Calculated properties

| crystal | space group | case | functional | remark | result |
|---|---|---|---|---|---|
| B4 C4 Ca1 Sr1 | I422 | - | r²SCANh | - | cell volume per atom 11 Å³ per atom |
| (100) In2 Sn1 Sr1 Zn1 surface | I4mm | 4.7 Å thick film | HSE12s | doubtful: it includes the strain energy of another functional's geometry | surface energy γ 0.6 J m-2 |
| Ba3AlO5 | I4/mcm | Rb substituting for Ba (10-fold site), 1 in 24 | r2SCAN meta-GGA | - | ΔE_sub 4.7 eV |
| La2 Nb1 O8 Ta1 | C2 | - | HSE06 hybrid DFT | - | theoretical largest energy gap near the Fermi level 5.256 eV; theoretical HOMO-LUMO gap 5.256 eV |
| (112̄0) Ag2 Bi1 In5 Ni2 surface | P3m1 | 4.5 Å thick film | r²SCAN+rVV10 | doubtful | electronic DOS in a window of about ±0.2 eV centered on the Fermi energy 0.487 states/eV per atom |
| F6 K1 Rb2 Y1 | P2₁/c | neutral K self-interstitial, 40-atom supercell | B3LYP | doubtful | cell spin magnetic moment 0.000 μB; largest local magnetic moment (spin contribution) 0.000 μB |
| Co3 Fe3 Ni2 Pt2 | P4mm | neutral Co-on-Pt antisite defect (next to 8 Ni and 4 Pt), 40-atom supercell, referenced to the pure elements | r2SCAN meta-GGA | - | defect formation energy 0.3 eV |
| Cd1 Hg2 Se1 Te2 | C2 | - | r2SCAN meta-GGA | - | theoretical largest energy gap near the Fermi level 1.364 eV; theoretical HOMO-LUMO gap 1.364 eV |
| (112̄0) Bi2 Sb2 Te3 surface | R3̄m | 10.9 Å thick film | DFT (PBEsol) | - | work function Φ 4.4 eV |
| Cd1 S3 Zn2 | Cm | substitutional Al on the Cd site (site 2 of 2), 1 of 6 replaced | AM05 | doubtful: it includes the strain energy of another functional's geometry | ΔE_sub 0.3 eV |
| Ba2 Pd4 Sc1 Sn3 | P4̄m2 | neutral vacancy on the Pd sublattice (site 3 of 3), 30-atom supercell | r2SCAN meta-GGA | - | average nearest-neighbor outward relaxation at the defect site 0.101 angstrom; maximum host-atom displacement 0.441 angstrom |
| Cd1 Mg1 O4 Zn2 | Pmm2 | substitutional Al on the Zn site, 1 of 8 replaced | r2SCAN meta-GGA | doubtful | ΔE_sub -3.3 eV |
| Cu1 O7 Rb4 Si2 | P1̄ | - | AM05+U | - | largest local magnetic moment (spin contribution) 0.566 μB |
| Cu1 Mg1 P1 | P6₃mc | - | r²SCAN+D3(BJ)-ATM | - | cell volume per atom 15 Å³ per atom |
| Al5 Ni1 | I4/mcm | substitutional Si on the Al site (10-fold site), 1 of 40 replaced | MS1 | doubtful: it includes the strain energy of another functional's geometry | ΔE_sub 0.7 eV |
| LaAgSeTe | R-3m | Bi substituting for Se, 1 in 8 | Hartree-Fock | - | cell spin magnetic moment 1 μB; largest local magnetic moment (spin contribution) 0.388 μB |
| Cd6 O8 Sn1 | Fm3̄m | neutral O self-interstitial, 30-atom supercell, referenced to the pure elements | HSE06 hybrid DFT | doubtful: it includes the strain energy of another functional's geometry | defect formation energy 1.7 eV |
| Si2CN4 | Aea2 | Rh substituting for Si, 25% Rh | HSE06 hybrid DFT | - | theoretical largest energy gap near the Fermi level 2.543 eV; theoretical HOMO-LUMO gap 1.292 eV; cell spin magnetic moment 1 μB; largest local magnetic moment (spin contribution) 0.463 μB |
| Mo1 N8 Ta2 W5 | P1 | neutral vacancy on the W sublattice (site 2 of 5), 32-atom supercell | DFT-LDA | - | electronic DOS in a window of about ±0.4 eV centered on the Fermi energy 0.367 states/eV per atom |
| Ca4 Cd1 N4 Zn1 | Cmmm | - | PET-OMAD-S (machine-learned potential) | - | aggregate shear-wave velocity VS 3.163 km s⁻¹; Debye temperature (elastic) 415.1 K |
| (100) Ga2 S4 Sb1 surface | I4/m | 14.4 Å thick film | rev-vdW-DF2 | doubtful: it includes the strain energy of another functional's geometry | surface energy γ 0.3 J m-2 |
| C3 Sc2 W2 | P1̄ | - | MS1 | - | electronic DOS in a window of about ±0.4 eV centered on the Fermi energy 0.332 states/eV per atom |
| Re1 S4 W1 | - | substitutional I on the S site (site 3 of 4) in a sheet, 1 of 24 replaced | HSE06 hybrid DFT | doubtful: a missing or small moment may come from starting with too little spin, or none | work function Φ 5.7 eV |
| GaAl6P3As4 | P-1 | neutral Al vacancy (next to 3 As and 3 P), 28-atom cell, from the pure elements | r²SCAN+SOC | doubtful: it includes the strain energy of another functional's geometry | defect formation energy 1.7 eV |